Experiment gives bulk PbF2 (cubic, Fm-3m) a band gap of 5.0 eV.
Q: What does PBE0@PBE give for a (010)-oriented surface of α-PbF2 (7.7 Å film)?
A: The calculated energy gap is 6.47 eV.

Q: What does DFT-PBE give for a (100)-oriented surface of tetragonal ZrOS (19.9 Å film)?
A: The average distance from each atom to its closest neighbor is 2.342 angstrom, the distance between the top and bottom atomic planes of the slab is 19.45 angstrom and the shortest nearest-neighbor distance is 2.018 angstrom.

Q: What does DFT-PBEsol give for a neutral Be vacancy (next to 3 P) in K2Be2AsP in P-6m2 (24-atom cell)?
A: The calculated largest energy gap near the Fermi level is 0.240 eV and the calculated HOMO-LUMO energy gap ΔE_HL is 0.000 eV.

Task: estimate the PBE+D3(BJ) result for SnSSe in Cm.
Answer: cell volume per atom 24.0 A^3/atom

Task: estimate the r2SCAN+D4 result for MgHg3S4 in #156.
Answer: elastic-constant Debye temperature T_D 179.7 K

Q: What does DFT-r2SCAN give for a neutral phosphorus-on-ruthenium antisite in ZrRuP in #157 (27-atom cell)?
A: The average nearest-neighbor outward relaxation at the defect site is 0.006 angstrom and the maximum change in position of a host atom is 0.305 angstrom.

Q: What does DFT-PBE give for P substituting for S in a sheet of WSSe (1 in 12) (remark: doubtful)?
A: The IP is 5.56 eV.

Q: What does DFT (LDA) give for a neutral selenium vacancy defect (site 6 of 6) in WZr3S2Se6 in #156 (36-atom cell, from the pure elements) (remark: doubtful: it includes the strain energy of another functional's geometry)?
A: The ΔE_f is 2.41 eV.

In the lab, In2O3 (cubic, Ia-3) shows a band gap of 2.8 eV (direct).
Q: What does HSE06@PBE give for In2O3 in #12?
A: The calculated minimum direct band gap is 2.479 eV.

As measured, Ni (fcc, Fm-3m) has a work function of 5.15 eV.
Task: estimate the DFT-PBE result for a (10-10)-oriented surface of hcp Ni (12.9 Å film).
Answer: WF 4.91 eV

Q: What does DFT-r2SCAN give for MgGeCSe in #25?
A: The electron band mass is 0.35 m_e.

Q: What does DFT-PBE give for a (110)-oriented surface of NiCu5 in #123 (5.3 Å film) (remark: doubtful: it includes the strain energy of another functional's geometry)?
A: The E_surf is 1.60 J m⁻².

Task: estimate the DFT-PBE result for a (010)-oriented surface of Pb3Se2Te in #12 (13.4 Å film).
Answer: IP 4.72 eV

Q: What does DFT-PBE give for a (10-10)-oriented surface of MnFeTe2 in #164 (7.2 Å film)?
A: The average distance from each atom to its closest neighbor is 2.569 angstrom, the distance between the top and bottom atomic planes of the slab is 5.986 angstrom and the shortest nearest-neighbor distance is 2.487 angstrom.

Q: What does PBEsol+D3(BJ) give for Rb2KAsCl5F in I4mm (remark: doubtful: it includes the strain energy of another functional's geometry)?
A: The enthalpy of formation is -1.75 eV atom⁻¹.

Q: What does DFT-r2SCAN give for a neutral lithium interstitial defect in Zn6S3SeTe2 in #25 (24-atom cell, from the pure elements) (remark: doubtful: it includes the strain energy of another functional's geometry)?
A: The ΔE_f is 0.86 eV.